Calculated properties

At the HSE06 level, neutral antisite selenium on the platinum sublattice in a sheet of Pt1 S1 Se2 Sn1 Te1 (36-atom cell) shows a calculated maximum gap around the Fermi energy of 1.713 eV and a calculated ε(lowest unoccupied) − ε(highest occupied) of 1.713 eV. According to r2SCAN+D3(BJ), a sheet of S1 Se1 W1 in P-3m1, #164 (4 layers) has a cleavage energy of 0.49 J/m^2. At the PBEsol level, Al2 Co1 Rh1 in P4/mmm, #123 shows a density of states within about 0.2 eV of the Fermi energy of 0.395 states/eV per atom, an avg. Fermi velocity vF of 3.353 10⁵ m/s, a spin polarization near the Fermi level of 14.34 % and a maximum local spin moment of 0.165 μB. According to PW91, a (11-20) film of Sb (about 11 Å thick) (remark: doubtful) has a density of states within about 0.2 eV of the Fermi energy of 0.139 states/eV per atom. According to PET-OMAD-S (machine-learned potential), a neutral ruthenium vacancy defect in La1 Ru2 Si2 in I4/mmm, #139 (25-atom cell, from the pure elements) has a ΔEf of 2.40 eV. According to PBEsol, As substituting for Si (site 4 of 5) in GeSi5 in C2/m (5% As) has a calculated ε(lowest unoccupied) − ε(highest occupied) of 0.000 eV. At the PET-OMat-S (machine-learned potential) level, the (0001) surface of MnZn3 in P63/mmc (6.5 Å film) shows a γ_surf of 0.95 J/m^2. According to PBE, the (11-20) surface of CdInAlO4 in R3m (8.3 Å film) has an E_vac − E_VBM of 5.75 eV. According to r2SCAN, a silver dopant on a copper site in Cu1 O1 Rb1 in I4/mmm, #139 (1 in 12) (remark: doubtful: it includes the strain energy of another functional's geometry) has a ΔE_sub of 0.60 eV. According to PBE0@PBE, low cristobalite (SiO2) has a calculated maximum gap around the Fermi energy of 8.168 eV and a calculated ε(lowest unoccupied) − ε(highest occupied) of 8.168 eV. In the lab, SiO2 (phase not stated) shows a band gap of 9.0 eV (300 K). At the LDA level, the neutral tellurium self-interstitial in Hf2 S2 Se1 Te1 in P3m1, #156 (24-atom cell, from the pure elements) (remark: doubtful: it includes the strain energy of another functional's geometry) shows a ΔEf of 2.04 eV. At the PBE+D3(BJ) level, a sheet of Cl3 Sc1 in R-3, #148 (2 layers) shows an electron effective mass of 2.25 m_0.